Simulation summary

compound & space group & case & theory & remark & result \\
\hline
Si(111) surface with each topmost Si atom capped by one OH & - & surface O atom (bonded to Si, and to Mo of the adsorbate; 0.1 Å below the adsorbate-free surface's top heavy atom) beside the adsorbed product of the step O-H* + MoO2Cl2 → O-MoO2Cl* + HCl, coverage 0.87 per nm² & r²SCAN+rVV10 & an idealized termination; the product may have lower forms & bond distance R(O–Si) 1.70 angstrom; O(surface)-Mo(adsorbate) bond distance 1.82 angstrom \\
isolated system of one neutral phosphorus atom and one neutral antimony atom & - & lowest electronic state found, relative to the separate atoms & scalar-relativistic LDA & not checked against measurements & E$_{int}$ at R = 0.25 Å 8103.7 eV; E$_{int}$ at R = 0.3 Å 5404.0 eV; E$_{int}$ at R = 0.35 Å 3729.0 eV; E$_{int}$ at R = 0.45 Å 1893.5 eV; E$_{int}$ at R = 0.5 Å 1406.0 eV; E$_{int}$ at R = 0.6 Å 830.6 eV \\
BaAu2Sn2 & P4/nmm & r2SCAN structure & r²SCAN + SOC & - & ballistic-limit conductance per cross-sectional area, current crossing the (001) plane 0.262 ×10¹⁵ S/m²; ballistic-limit conductance per cross-sectional area, current crossing the (100) plane 0.519 ×10¹⁵ S/m²; ballistic-limit conductance per cross-sectional area, current crossing the (110) plane 0.506 ×10¹⁵ S/m²; ballistic-limit conductance per cross-sectional area, current crossing the (101) plane 0.499 ×10¹⁵ S/m²; ballistic-limit conductance per cross-sectional area, current crossing the (111) plane 0.494 ×10¹⁵ S/m² \\
NH$_{2}$/H-terminated AlN(10-10), with one NH$_{2}$ per surface Al and one H per surface N & - & reaction N-AlCl2* + NH3 → N-AlCl(NH2)* + HCl (co-reactant's ligand exchange; following N-H* + AlCl3 → N-AlCl2* + HCl; the grafted Al is bonded to one N and two NH2 of the surface), 0.93 nm² cell & r²SCAN+rVV10 & not checked against measurements & binding energy before reaction (negative if bound) -0.52 eV; reaction energy ΔE, separated reactants → separated products 1.05 eV; reaction energy excluding product desorption (separated reactants to adsorbed products) -0.18 eV; E$_{des}$ of the gaseous product 1.23 eV \\